Computed values

tetragonal KNbO3, C atom occupying an O lattice site (CO) (next to 1 Nb), 1-in-18 replacement / HSE (remark: doubtful: the cells may differ in a second way, such as a distortion that only some of them made, so their differences needn't come from the stated change) / calculated widest gap near the Fermi level: 2.550 eV / calculated gap between filled and empty levels: 2.550 eV
Al5 Ga2 N7 in #44, As atom occupying a N lattice site (AsN) (site 1 of 4), As doping level: 7.14% / DFT-LDA / calculated widest gap near the Fermi level: 1.382 eV / calculated gap between filled and empty levels: 1.382 eV
Bi1 Cs1 Sr1 in #129, In atom occupying a Sr lattice site (InSr), 1-in-8 replacement / r²SCAN (remark: doubtful: the moment doesn't fit the electron count, so bands are partly filled on this k-mesh) / calculated widest gap near the Fermi level: 0.577 eV / calculated gap between filled and empty levels: 0.000 eV
As3 Ga4 In2 P3 in #1, Cd atom occupying an In lattice site (CdIn) (next to 2 As and 2 P), 1-in-4 replacement / r2SCAN+SOC / calculated widest gap near the Fermi level: 0.435 eV / calculated gap between filled and empty levels: 0.000 eV
Al3 As1 In3 P5 in #1 / HSE / calculated widest gap near the Fermi level: 2.236 eV / calculated gap between filled and empty levels: 2.236 eV
SrCaY4S8 in R3m / DD-PBE0 / calculated widest gap near the Fermi level: 3.965 eV / calculated gap between filled and empty levels: 3.965 eV
K2NaBP2 in C2/m / HSE / calculated widest gap near the Fermi level: 2.477 eV / calculated gap between filled and empty levels: 2.477 eV
Mg1 O3 Se1 in #62, S atom occupying an O lattice site (SO) (site 2 of 2), 1-in-24 replacement / GW (G0W0 from r2SCAN) / calculated widest gap near the Fermi level: 5.588 eV / calculated gap between filled and empty levels: 5.588 eV